| crystal | case | theory | remark | C_Q (e²qQ/h) of ¹⁷O [MHz] |
|---|---|---|---|---|
| a-InGaZnO4 (cooling rate 270 K/ps) | O atom (bonded to 1 In, 1 Ga and 2 Zn; to 2 In and 2 Zn without the defect; 3.49 Å from the defect) at an O vacancy (charge 0; the missing O was bonded to 1 In, 1 Ga and 2 Zn; nearest metals Ga at 1.5 Å, Zn at 1.8 Å, In at 2.3 Å, Zn at 2.6 Å and Ga at 3.4 Å) | HSE06 on r2SCAN geometries | such values missed their lab check; a learned potential made the glass; the structure isn't a minimum in HSE06; includes a lasting rearrangement of the glass; the sign means little, as η is near 1 | -1.90 |